r2SCAN ΔSCF run on silicon (Si), sulfur at a substitutional site complexed with germanium at a substitutional site, charge 0, atom: Si with 3 Si at 2.34 to 2.35 Å and 1 S at 2.36 Å, 2.4 Å from the defect (remark: such values missed their lab check; one k-point can split like atoms by about 0.3 eV; the frozen core may make Si's shifts 10 to 20% too large) finished: initial-state component of the silicon 2p XPS chemical shift, referenced to the defect-free host = 0.80 eV